First-principles data

Formula & Symmetry & System & Functional & Remark & Result \\
\hline
BaCaRu2O6 & Imm2 & on the lattice of BaSrRu2O6 & DFT-LDA & - & mean NN distance 2.069 Å; ⟨d⟩ from the Ca site to its 12 NNs 2.766 Å \\
AsBiS$_{6}$SnTl$_{2}$ & P3 & fixed K$_{2}$BiAsSnS$_{6}$ cell & r2SCAN meta-GGA & - & mean NN distance 2.555 Å; ⟨d⟩ from the Tl site to its 11 NNs 3.585 Å \\
Lu2Si2O7 & C2/m & on the lattice of Sc2Si2O7 & DFT (PBE) & - & mean NN distance 1.708 Å; ⟨d⟩ from the Lu site to its 6 NNs 2.169 Å \\
WAsBi & Pmn21 & on the lattice of WSbBi & DFT (PBE) & doubtful: the cells may differ in a second way, such as a distortion that only some of them made, so their differences needn't come from the stated change & mean NN distance 2.615 Å; ⟨d⟩ from the As site to its 3 NNs 2.507 Å \\
AlGa$_{5}$P$_{6}$ & Cm & +2% (001) biaxial strain, out-of-plane dimension fixed & DFT (PBEsol) & - & mean NN distance 2.373 Å; minimum first-shell coordination distance d$_{min}$ of Ga 2.371 Å; longest Ga bond length in the first coordination shell 2.394 Å \\
ordered HfSn$_{0.5}$Ge$_{0.5}$O$_{4}$ & Cmmm & +1.5% (010) biaxial strain, out-of-plane dimension fixed & r2SCAN meta-GGA & - & mean NN distance 1.998 Å; minimum first-shell coordination distance d$_{min}$ of Hf 2.079 Å; longest Hf bond length in the first coordination shell 2.092 Å \\
KLaNb$_{2}$O$_{6}$ & P4/mmm & +1% (100) biaxial strain, out-of-plane dimension fixed & DFT (PBE) & - & mean NN distance 2.197 Å; minimum first-shell coordination distance d$_{min}$ of O 2.023 Å; longest O bond length in the first coordination shell 2.063 Å \\
Lu$_{2}$NiS$_{6}$Si & P4/mmm & fixed La$_{2}$NiSiS$_{6}$ cell & DFT (PBEsol) & - & mean NN distance 2.401 Å; ⟨d⟩ from the Lu site to its 12 NNs 3.211 Å \\
CaHfHg$_{3}$Pd$_{7}$ & Pm & fixed CaHfCu$_{7}$Hg$_{3}$ cell & DFT (PBEsol) & - & mean NN distance 2.640 Å; mean distance between the Pd site and its first-shell neighbors 2.749 Å \\
ordered Cd$_{0.75}$Zn$_{0.25}$I$_{2}$ & - & nanosheet & DFT-LDA & - & mean NN distance 2.871 Å; z$_{max}$ − z$_{min}$ of the atomic positions 3.470 Å; a-axis lattice constant 4.102 Å; cell length b 14.24 Å; ⟨d⟩ from the I site to its 3 NNs 2.899 Å \\
Co$_{10}$NiPd$_{5}$ & Pm & ε = +2% along [001], all other strain components zero & DFT (PBEsol) & - & mean NN distance 2.464 Å; minimum first-shell coordination distance d$_{min}$ of Pd 2.530 Å; longest Pd bond length in the first coordination shell 2.703 Å \\
F$_{3}$Li$_{2}$Na & P2/m & +1% (010) biaxial strain, out-of-plane dimension fixed & DFT (PBEsol) & - & mean NN distance 2.102 Å; minimum first-shell coordination distance d$_{min}$ of Na 2.175 Å; longest Na bond length in the first coordination shell 2.217 Å \\
AuCr$_{4}$InSe$_{8}$ & F$\bar{4}$3m & fixed AuInCr$_{4}$S$_{8}$ cell & DFT (PBEsol) & - & mean NN distance 2.391 Å; ⟨d⟩ from the Se site to its 4 NNs 2.399 Å \\
4H-SiC & P63mc & +2.4% uniaxial strain along [1-100], other dimensions held & DFT (PBEsol) & - & mean NN distance 1.900 Å; minimum first-shell coordination distance d$_{min}$ of C 1.898 Å; longest C bond length in the first coordination shell 1.918 Å \\
SeTeZr & - & nanosheet, ε$_{biax}$ = -3% in plane & DFT (PBEsol) & - & mean NN distance 2.723 Å; z$_{max}$ − z$_{min}$ of the atomic positions 3.501 Å; minimum first-shell coordination distance d$_{min}$ of Te 2.891 Å; longest Te bond length in the first coordination shell 2.891 Å \\
AlC$_{4}$SiTi$_{6}$ & P$\bar{6}$m2 & -2.25% (0001) biaxial strain, out-of-plane dimension fixed & DFT (PBEsol) & - & mean NN distance 2.174 Å; minimum first-shell coordination distance d$_{min}$ of Al 2.825 Å; longest Al bond length in the first coordination shell 2.980 Å \\
Na$_{2}$Se$_{2}$Zn & Ibam & fixed Na$_{2}$ZnS$_{2}$ cell & DFT (PBE) & - & mean NN distance 2.590 Å; ⟨d⟩ from the Se site to its 2 NNs 2.467 Å \\
ordered InP$_{0.75}$As$_{0.125}$Sb$_{0.125}$ & Cm & sheared by +3.38% between the [001] and [010] axes & DFT (PBE) & - & mean NN distance 2.598 Å; minimum first-shell coordination distance d$_{min}$ of In 2.551 Å; longest In bond length in the first coordination shell 2.814 Å \\
Cu$_{2}$GaO$_{4}$Sc & P$\bar{3}$m1 & sheared by +1.8% between the [11$\bar{2}$0] and [0001] axes & DFT (PBEsol) & - & mean NN distance 1.884 Å; minimum first-shell coordination distance d$_{min}$ of O 1.820 Å; longest O bond length in the first coordination shell 2.034 Å \\
CuAuZn2Ge2 & R3m & -3% uniaxial strain along [0001], other dimensions held & DFT (PBEsol) & - & mean NN distance 2.455 Å; minimum first-shell coordination distance d$_{min}$ of Ge 2.386 Å; longest Ge bond length in the first coordination shell 3.040 Å \\
GeSi$_{5}$W$_{3}$ & Imm2 & +1.6% (001) biaxial strain, out-of-plane dimension fixed & DFT (PBE) & - & mean NN distance 2.608 Å; minimum first-shell coordination distance d$_{min}$ of Ge 2.642 Å; longest Ge bond length in the first coordination shell 2.726 Å \\
α-sodium disulfide & P$\bar{6}$2m & ε = +3% along [11$\bar{2}$0], all other strain components zero & DFT (PBEsol) & - & mean NN distance 2.514 Å; minimum first-shell coordination distance d$_{min}$ of Na 2.851 Å; longest Na bond length in the first coordination shell 2.963 Å \\
S$_{2}$Se$_{2}$SnTi & - & nanosheet & DFT (PBE) & - & mean NN distance 2.520 Å; z$_{max}$ − z$_{min}$ of the atomic positions 3.019 Å; a-axis lattice constant 3.589 Å; cell length b 6.502 Å; ⟨d⟩ from the Ti site to its 6 NNs 2.536 Å \\
C$_{2}$InLa$_{6}$Zn & P4/mmm & fixed La$_{6}$CdInC$_{2}$ cell & DFT (PBEsol) & - & mean NN distance 2.792 Å; ⟨d⟩ from the Zn site to its 12 NNs 3.636 Å \\